Relaxed structures from a DFT study of the aqueous oxidation of the Ge-Ge bond of Ge(GeH3)(OH)F-GeH3 (a cluster model of germanium) by H2O2; 3 further explicit waters, multistep oxidation

They can include metastable forms and fragments. Learned potentials proposed many of the starting structures.

The reactants' complex (1 F, 3 Ge, 15 H and 6 O atoms, singlet), relaxed in B3LYP-D4 in a continuum of water:
25
pbc="F F F"
O -0.464 -0.663 0.955
Ge 1.113 -0.881 0.093
F 1.114 0.58 -1.032
Ge 2.982 -0.415 1.606
Ge 0.835 -2.794 -1.405
O -2.63 0.891 -1.005
O -2.732 -0.419 -0.413
O -0.351 1.423 2.661
O -0.841 0.44 -2.946
O -1.608 2.824 0.695
H -0.412 0.056 1.644
H 3.005 -1.5 2.695
H 2.756 0.972 2.233
H 4.29 -0.438 0.8
H 0.732 -4.069 -0.553
H 2.059 -2.867 -2.331
H -0.449 -2.585 -2.225
H -2.018 0.739 -1.783
H -1.88 -0.501 0.11
H 0.58 1.697 2.682
H -0.786 2.024 2.004
H -0.887 -0.495 -3.201
H -0.055 0.496 -2.363
H -1.984 2.128 0.104
H -2.369 3.357 0.973

The products' complex (1 F, 3 Ge, 15 H and 6 O atoms, singlet), relaxed in B3LYP-D4 in a continuum of water:
25
pbc="F F F"
O -0.96 1.854 -1.826
Ge -0.599 1.589 -0.099
F -0.338 3.293 0.394
Ge -2.224 0.447 1.318
Ge 2.663 1.634 -0.426
O 1.048 0.877 0.025
O 0.665 -1.615 -1.315
O -1.346 -0.64 -2.87
O -0.059 -2.965 1.018
O 1.194 -0.828 2.205
H -1.156 0.987 -2.27
H -2.383 -0.965 0.744
H -3.528 1.25 1.228
H -1.654 0.433 2.74
H 2.409 2.585 -1.602
H 3.534 0.429 -0.799
H 3.162 2.365 0.829
H 0.366 -2.18 -0.565
H 0.906 -0.77 -0.882
H -0.659 -1.083 -2.305
H -2.193 -1.007 -2.575
H 1.166 -0.187 1.456
H -1.014 -2.861 1.146
H 0.654 -0.418 2.898
H 0.345 -2.224 1.535

An intermediate (1 F, 3 Ge, 15 H and 6 O atoms, singlet), relaxed in B3LYP-D4 in a continuum of water:
25
pbc="F F F"
O 0.658 -1.356 -0.689
Ge 1.418 0.28 -0.197
F 2.961 -0.307 -1.261
Ge 2.72 0.178 1.869
Ge 1.049 2.134 -1.753
O -0.318 0.738 0.71
O -0.598 -0.165 1.813
O -1.772 -1.644 -1.202
O -2.4 0.828 -0.95
O -2.419 -2.153 1.25
H 1.281 -1.821 -1.27
H 4.133 0.741 1.611
H 2.862 -1.286 2.336
H 2.064 0.999 2.997
H 0.661 1.551 -3.128
H -0.064 3.096 -1.293
H 2.358 2.932 -1.911
H -1.647 0.896 -0.293
H -1.865 -1.404 1.577
H -0.636 0.436 2.577
H -0.734 -1.548 -1.046
H -2.164 1.427 -1.676
H -2.096 -0.674 -1.26
H -2.121 -1.952 -0.294
H -3.332 -1.922 1.483

An intermediate (1 F, 3 Ge, 15 H and 6 O atoms, singlet), relaxed in B3LYP-D4 in a continuum of water:
25
pbc="F F F"
O 0.639 -1.798 -1.071
Ge 1.619 -0.43 -0.289
F 3.225 -1.309 -0.916
Ge 2.159 -0.771 2.074
Ge 2.015 1.51 -1.73
O -0.197 0.496 0.145
O -0.97 -0.094 1.24
O -1.557 -2.272 0.253
O -2.23 1.422 -1.424
O -2.922 1.497 1.202
H 1.251 -2.492 -1.365
H 3.681 -0.95 2.239
H 1.456 -2.038 2.6
H 1.705 0.436 2.918
H 2.372 1.005 -3.142
H 0.799 2.451 -1.823
H 3.214 2.302 -1.171
H -1.401 1.078 -1.004
H -1.803 0.542 1.316
H -1.32 -1.044 0.854
H -0.753 -2.253 -0.351
H -1.969 2.249 -1.856
H -2.333 -2.22 -0.327
H -3.772 1.076 1.41
H -2.907 1.609 0.217
